Q: What does hybrid DFT (HSE06) give for Pa2O4Te in No. 166?
A: The calculated band-gap energy is 0.58 eV.

Q: What does hybrid DFT (HSE06) give for InNiLiF6 in No. 102?
A: The calculated smallest direct band-gap energy Eg,dir is 5.65 eV.

Q: What does r²SCAN+rVV10 give for BiMg2Na2As in No. 99?
A: The shortest Mg–As bond length is 2.72 Å, the shortest Mg–Bi bond length is 2.91 Å, the shortest Na–As bond length is 3.05 Å and the shortest Na–Bi bond length is 3.11 Å.

Q: What does r²SCAN + SOC give for TlH3Cl6 in R3m?
A: The valence-band spin splitting Δv is 2 meV and the magnitude of the conduction-band spin splitting is 0.00 meV.